DFT results

compound & symmetry & system & theory & remark & formation enthalpy [eV] \\
\hline
SnGe13Si2 & No. 156 & neutral tin vacancy (VSn), 64-atom supercell, referenced to the pure elements & DFT (PBE) & doubtful & 1.4 \\
CaBe2Ge2 & No. 129 & neutral calcium self-interstitial (Ca_{i}), 30-atom supercell, referenced to the pure elements & MACE-MPA-0 (machine-learned potential) & - & 4.1 \\
Ge3Si2 & No. 166 & neutral germanium vacancy (VGe) (next to 4 Si), 30-atom simulation cell, Ge-rich chemical potentials & DFT (PBE) & doubtful: it includes the strain energy of another functional's geometry & 3.2 \\
LaScSi2O7 & No. 5 & neutral oxygen vacancy (VO) (site 2 of 4), 33-atom supercell, referenced to the pure elements & DFT (PBEsol) & doubtful: it includes the strain energy of another functional's geometry & 6.0 \\
TiMo3S8 & P-6m2 & neutral S vacancy (site 4 of 4), 36-atom cell, from the pure elements & rev-vdW-DF2 & - & 3.3 \\
TaNb3C4 & No. 221 & neutral tantalum vacancy (VTa), 32-atom supercell, referenced to the pure elements & SevenNet-0 (machine-learned potential) & - & 3.7 \\
ScInN2 & No. 166 & neutral scandium antisite on the indium site (ScIn), 32-atom supercell, referenced to the pure elements & DFT (PBE) & - & -4.2 \\
WMoSSe3 & No. 156 & neutral selenium antisite on the sulfur site (SeS), 24-atom supercell, referenced to the pure elements & MACE-MPA-0+D3(BJ) (machine-learned potential) & - & 0.5 \\
Al4SeS3 & No. 156 & neutral aluminum vacancy (VAl) (site 3 of 4), 32-atom supercell, referenced to the pure elements & PBEsol+D3 & doubtful: it includes the strain energy of another functional's geometry & 2.9 \\
Hf5CN4 & No. 71 & neutral hafnium vacancy (VHf) (site 2 of 3), 30-atom supercell, referenced to the pure elements & DFT (PBEsol) & - & 4.1 \\
NbWTe4 & P-6m2 & neutral Nb vacancy, 24-atom cell, from the pure elements & DFT-LDA & doubtful: it includes the strain energy of another functional's geometry & 2.7 \\
Ti3IrSi4 & No. 6 & neutral titanium vacancy (VTi) (site 1 of 3), 32-atom supercell, referenced to the pure elements & DFT (PBE) & - & 1.9 \\